With r2SCAN+rVV10, we obtain for TiSi₂O₆ (C2, no. 5) a formation energy from the elements of -3.1 eV/atom.

With r2SCAN, we obtain for Ca₆ZrS₈ (Fm-3m, no. 225) a formation energy from the elements of -2.3 eV/atom.

With r2SCAN, we obtain for PdHf₁₄ZrO₃₂ (P1, no. 1) a formation energy from the elements of -3.6 eV/atom.

With r2SCAN+rVV10, we obtain for SbTe₂ (P-3m1, no. 164) a formation energy from the elements of 0.0 eV/atom.

Calculations on RbPd₄S₂ (Cmmm, no. 65) with r2SCAN yield a formation energy from the elements of -0.5 eV/atom.

Calculations on calcium pyrovanadate (Ca₂V₂O₇) (C2/m, no. 12) with HSE06 yield a formation energy from the elements of -2.9 eV/atom. When Ca2V2O7 (P-1) is measured, the formation enthalpy is -3088.6 kJ/mol (298 K).

With r2SCAN, we obtain for langasite-type BNGS a formation energy from the elements of -2.9 eV/atom.

Calculations on SrMg₉Zn₂ (I4₁/amd, no. 141) with r2SCAN yield a formation energy from the elements of -0.1 eV/atom.